Computed values

compound & symmetry & case & theory & remark & magnetic moment per atom [Bohr magnetons per atom] \\
\hline
Co$_3$Ti$_2$Si & P-3m1 & - & WC & - & 0.4 \\
CrMn$_2$Pd & Fm-3m & - & DFT (PBEsol) & doubtful & 1.2 \\
Ni$_7$Ag & Fm-3m & on the lattice of Cu7Ag & hybrid DFT (HSE06) & doubtful: the cells may be in different spin or electronic states, so their differences needn't come from the stated change & 0.7 \\
ordered CrTa$_{0.5}$Nb$_{0.5}$C$_2$ & Cmmm & - & DFT (PBEsol) & - & 0.4 \\
ZrTiMoO$_6$ & Cm & - & DFT-LDA & - & 0.2 \\
Co$_3$Al$_2$Se$_6$ & R3 & spins up-up-down & v2-sregTM & - & 0.3 \\
RuMnPt$_3$Ni & P4mm & at 2 GPa & DFT (r2SCAN) & doubtful & 0.8 \\
CrSnO$_2$ & P6$_3$/mmc & spins up-down-up-down & AM05 & - & 0.0 \\
FeIr$_2$Co & Pmmn & - & MS-B86bl & - & 0.8 \\
Ca$_3$Fe$_2$O$_5$Br$_2$ & I4/mmm & - & r²SCAN+D3(BJ) & - & 0.8 \\
Pd$_2$MnGa & Fm-3m & - & DFT (r2SCAN) & - & 1.1 \\
HgVC$_4$N$_4$S$_4$ & I-4 & - & DFT (PBEsol) & - & 0.1 \\
Hf3TiFe2 & Amm2 & on the lattice of Hf3TiRu2 & DFT (PBEsol) & - & 0.2 \\
FeBr$_3$ (iron(III) bromide) & R-3 & at 1 GPa & rVV10 & - & 0.0 \\
TlMnBr$_3$ & Pm-3m & - & EV93 & - & 0.0 \\
BaCrF$_6$ & Fm-3m & spins 120° spiral & hybrid DFT (HSE06) & - & 0.0 \\